Simulation summary

BaThTe4 (C2/m) was studied in DFT-PBEsol, where its V/N equals 34.1 Å³ per atom.
Within DFT-PBEsol, the (100) surface of Ge2SiC (Pmn21) (9.3 Å film) is found to have a mean nearest-neighbor separation of 2.037 Å, a film thickness measured between the outermost atomic centers of 7.739 Å and a shortest interatomic distance of 1.786 Å.
Within SevenNet-l3i5 (machine-learned potential), monoclinic TiSiN2O (P21, monoclinic) is found to have a V/N of 14.4 Å³ per atom.
The point defect V_{W}^0 in hexagonal WTaSe4 (P-6m2, hexagonal) (relative to the pure elements, supercell of 24 atoms) was studied in r²SCAN+rVV10 (remark: doubtful: it includes the strain energy of another functional's geometry), where its formation enthalpy equals 4.83 eV.
A (001)-oriented surface of MnP-type nickel monosilicide (8.3-Å-thick slab) was studied in DFT-PBE, where its E_vac − EF equals 4.52 eV. As measured, NiSi (Pnma) has a work function of 4.7 eV.
The (010) surface of PdAuSn8 (C222) (17.3 Å film) was studied in optB88-vdW (remark: doubtful), where its mean density of states in a window of roughly ±0.2 eV centred on EF equals 0.457 states/eV per atom.
Within PBE+D3(BJ), the point defect Vac_{S}^0 (next to 3 V) in hexagonal VCrS4 (P-6m2, hexagonal) (relative to the pure elements, supercell of 24 atoms) is found to have a formation enthalpy of 2.01 eV.
Within PBE+D3(BJ), a (010)-oriented surface of monoclinic calcium diantimonide (P21/m, monoclinic) (10.7-Å-thick slab) (remark: doubtful: it includes the strain energy of another functional's geometry) is found to have a γ_surf of 0.86 J/m2.
Within DFT-PBE, the (110) surface of B2 CoGa (Pm-3m) (10.2 Å film) is found to have an E_vac − EF of 4.82 eV.
Within DFT (LDA), the point defect Ti_{Al} in hexagonal AlBNP (P-6m2, hexagonal) (doped with 12.5% titanium, biaxially strained by +1.5% in the ordered crystal's own (0001) plane) (remark: doubtful) is found to have a net spin magnetic moment per cell of 0.259 Bohr magnetons and a largest atomic spin magnetic moment of 0.014 Bohr magnetons.
A (001)-oriented surface of monoclinic yttrium niobate (P2/c, monoclinic) (10.6-Å-thick slab) was studied in HSE06@PBE, where its electron affinity (EA) equals 2.88 eV.
Within DFT (LDA), the (001) surface of Ca2CuO3 (Immm) (12.0 Å film) is found to have a γ_surf of 1.12 J/m2.